First-principles data

With PBEsol, we obtain for CaOs2Al3 (space group P4/mmm) (remark: without LO-TO splitting) a highest zone-center phonon frequency of 367 cm⁻¹.
With SevenNet-0 (machine-learned potential), we obtain for NaBaAgPbSe4 (space group I-4) a shear modulus (Hill average) of 10.17 GPa, a Young's modulus (Hill average) of 27.28 GPa, an elastic constant C11 of 50.39 GPa, an elastic constant C12 of 29.67 GPa, an elastic constant C13 of 18.73 GPa and an elastic constant C33 of 33.65 GPa.